CoAuAgIn (I-4m2), pressurized to 6 GPa
functional: GGA-PBEsol
density of states within about 0.4 eV of the Fermi level: 0.761 states/eV per atom
largest spin moment on one atom: 1.097 μB

CoCuAgAl3 (I4/mmm)
functional: PET-OMat-S (machine-learned potential)
bulk modulus: 123 GPa

C14H6Br2O2 (P-1), pressurized to 2 GPa
functional: rVV10
longest distance from C to its first shell of neighbours: 1.474 Å
change in volume: -8.881 %

W2CoAl3 (R-3m)
functional: SevenNet-0 (machine-learned potential)
energy of formation: -0.3 eV per atom